According to r2SCAN+rVV10, Li1 Np3 Rb3 Se8 (R-3m) has an electric field gradient V_zz at Rb of -4.61 ×10²¹ V/m², a rubidium electric field gradient (EFG) asymmetry parameter of 0.61, a modulus of the rubidium nuclear quadrupole coupling e²Qq/h of 14.9 MHz, a Rb NQR frequency ν_NQR (highest line) of 7.90 MHz, an electric field gradient V_zz at Li of 0.026 ×10²¹ V/m² and a lithium electric field gradient (EFG) asymmetry parameter of 0.01.

According to r2SCAN+rVV10, Br8 Cs1 Pb2 Sc1 (P-1) has a theoretical smallest direct band-gap energy E_g,dir of 3.27 eV and a theoretical energy gap including spin-orbit interaction of 2.89 eV.

According to DFT-r2SCAN, Al1 Ru4 Zr5 (P4/mmm) has a zirconium 4d occupation number per atom of 3.0, a centroid of the occupied Zr 4d PDOS (E_F = 0) of -2.92 eV, a ruthenium 4d occupation number per atom of 7.4, a centroid of the occupied Ru 4d PDOS (E_F = 0) of -2.98 eV, an aluminum 3p occupation number per atom of 2.3 and a centroid of the occupied Al 3p PDOS (E_F = 0) of -3.00 eV.

According to DFT-r2SCAN, Y4Co3 (P-3) has a g(E_F) of 0.48 per eV per atom.

According to r2SCAN+rVV10, C8H7KO2Se (P21/c) has an in-plane electron mass of 26 m0, a density-of-states mass of conduction electrons of 14 m0, a conduction band effective density of states N_c at room temperature of 1.4e+21 per cm³, an energy distance from the lowest conduction band to the next of 0.00 eV, a m_h* of 6.4 m0 and an effective hole mass in the layer plane of 5.6 m0.

According to DFT-r2SCAN, Ca2 La5 Si2 (Cmce) has a shortest Si–Si distance of 2.47 Å, a nearest-neighbour La–Si distance of 3.14 Å and a nearest-neighbour Ca–La distance of 3.95 Å.

According to r2SCAN+U, Ba1 C4 Fe3 O12 (R3) has an enthalpy of formation of -1.80 eV atom⁻¹.

According to DFT-r2SCAN, Ge1 In1 Zr4 (P4/mcc) has an elastic constant C11 of 171 GPa, an elastic constant C12 of 76.6 GPa, an elastic constant C13 of 75.9 GPa, an elastic constant C33 of 210 GPa, an elastic constant C44 of 87.8 GPa and an elastic constant C66 of 64.2 GPa.

According to DFT-r2SCAN, Ca3 Ge4 Rh4 (I-43m) has a compression modulus of 112 GPa.

At the r2SCAN+U level, AgW(PO4)2 (C2/m) shows a net spin moment of 0.00 μB per atom.

At the r2SCAN+rVV10 level, (ClF)(Cl2)2 (Cm) shows a theoretical smallest direct band-gap energy E_g,dir of 2.84 eV.

At the DFT-r2SCAN level, Al1 Pd4 Sr4 (P42/n) shows a bulk resistivity times mean free path along the axis where the product is largest of 41.2 ×10⁻¹⁶ Ω m².

At the r2SCAN+rVV10 level, Ag1 Pu2 Rb3 Se6 (C2/m) shows a barycentre of the filled part of the Pu 5f band referenced to the valence band edge E_v of -1.37 eV, a selenium 4p occupation number per atom of 4.7 and a barycentre of the filled part of the Se 4p band referenced to the valence band edge E_v of -1.76 eV.

According to r2SCAN+rVV10, Ge1 La4 P1 Te2 (P2/m) has an elastic constant C44 of 51.8 GPa, an elastic constant C55 of 51.7 GPa, an elastic constant C66 of 38.7 GPa, an elastic constant C15 of -21.0 GPa, an elastic constant C25 of 20.5 GPa and an elastic constant C35 of -0.1 GPa.

According to DFT-r2SCAN, B2 Co13 Y3 (P6/mmm) has a theoretical band gap of 0.00 eV.

According to DFT-r2SCAN, Ba3 Pd2 Zn4 (C2/m) has a compression modulus of 39 GPa.

According to r2SCAN+rVV10, BaInSe2 (P21/c) has a barium 5p occupation number per atom of 6.0, a centroid of the occupied Ba 5p PDOS (E_F = 0) of -13.76 eV, an indium 5s occupation number per atom of 1.4, a centroid of the occupied In 5s PDOS (E_F = 0) of -4.78 eV, an indium 5p occupation number per atom of 1.5 and a selenium 4p occupation number per atom of 4.9.

At the DFT-r2SCAN level, K2CdZn2S4 (C2/m) shows a valence-band separation E_v1 − E_v2 of 0.55 eV.

According to DFT-r2SCAN, CsK2B4PO10 (P-1) has a nearest-neighbour B–O distance of 1.35 Å, a nearest-neighbour P–O distance of 1.51 Å, a nearest-neighbour K–O distance of 2.69 Å and a nearest-neighbour Cs–O distance of 3.04 Å.

At the r2SCAN shifted to the HSE06 gap+SOC level, Ac1 H2 Np1 O6 (P-1) shows a direct-transition absorption onset at α = 1 × 10⁴ cm⁻¹ of 3.07 eV, a theoretical energy difference ΔE (absorption onset minus band gap) of 0.11 eV, a direct-transition absorption onset at α = 10 × 10⁴ cm⁻¹ of 4.37 eV, a direct absorption coefficient at 589 nm of 0.00 per μm and a limiting efficiency of a 0.5-micrometre-thick solar cell based on the direct absorption spectrum of 3.4 %.

According to r2SCAN+rVV10, Te4 V1 Zr1 (P2/m) has a Zr 4d projected DOS at the Fermi level (states/eV per Zr atom) of 0.19, a V 3d projected DOS at the Fermi level (states/eV per V atom) of 0.77, a Te 5s projected DOS at the Fermi level (states/eV per Te atom) of 0.008 and a Te 5p projected DOS at the Fermi level (states/eV per Te atom) of 0.28.

According to DFT-r2SCAN, 99Ru Mössbauer spectroscopy of Fe1 Ge1 Ru1 V1 (F-43m) has a δ(Ru) relative to metallic Ru of -0.26 mm/s, a nuclear quadrupole coupling constant of ruthenium of -0.02 mm/s, an electric field gradient V_zz at Ru of -0.23 ×10²¹ V/m² and a ruthenium electric field gradient (EFG) asymmetry parameter of 0.00.

At the r2SCAN shifted to the HSE06 gap level, O3 Rb2 Th1 (C2/m) shows a direct-transition absorption onset at α = 1 × 10⁴ cm⁻¹ of 5.13 eV, a theoretical energy difference ΔE (absorption onset minus band gap) of 0.30 eV, a direct-transition absorption onset at α = 10 × 10⁴ cm⁻¹ of 5.85 eV, a direct absorption coefficient at 589 nm of 0.00 per μm and a limiting efficiency of a 0.5-micrometre-thick solar cell based on the direct absorption spectrum of 0.0 %.

According to r2SCAN+rVV10, Rb2NaTlCl6 (P21/c) has an electron m* at 3° relative to the a axis of 0.85 m0 and an electron effective mass perpendicular to that direction of 0.72 m0.

At the DFT-r2SCAN level, BaRuIrSi2 (I-4m2) shows a nearest-neighbour Ir–Si distance of 2.36 Å, a nearest-neighbour Ru–Si distance of 2.36 Å and a nearest-neighbour Ba–Si distance of 3.48 Å.

According to r2SCAN+rVV10, Al1 Li2 Se4 Tl1 (I-4) has an enthalpy of formation of -0.98 eV atom⁻¹.

At the DFT-r2SCAN level, Mg1 Pt3 Si4 Sr2 (P-4m2) shows an ε″ (interband, 3 eV) of 5.7 and an ε″ (interband, 5 eV) of 7.1.

At the DFT-r2SCAN level, Ba4 F4 Fe3 S6 (Pnma) shows a spacing between the uppermost valence band and the next one of like spin of 0.00 eV.

At the DFT-r2SCAN level, Ce2 Ir7 (R-3m) shows a cerium 5d occupation number per atom of 2.4, a centroid of the occupied Ce 5d PDOS (E_F = 0) of -3.02 eV, a cerium 4f occupation number per atom of 1.1, a centroid of the occupied Ce 4f PDOS (E_F = 0) of -0.95 eV, an iridium 5d occupation number per atom of 7.8 and a centroid of the occupied Ir 5d PDOS (E_F = 0) of -3.15 eV.

According to r2SCAN+U, Cr3 Cs2 F12 Mn1 (R-3m) has a magnetization of 0.20 T and a spin polarization ratio at the Fermi level of 100 %.

According to r2SCAN+U, Ni1 O10 P2 Ti2 (P21/c) has a hole effective mass m_h* at 18° from the (100) normal of 3.0 m0, a m_h* (18° from c) of 6.3 m0 and a hole effective mass along the b axis of 8.3 m0.

According to DFT-r2SCAN, Ca6Ge5N2 (Pmmn) has an average Ca Bader charge of 1.39 e, an average Ge Bader charge of -0.93 e and an average N Bader charge of -1.86 e.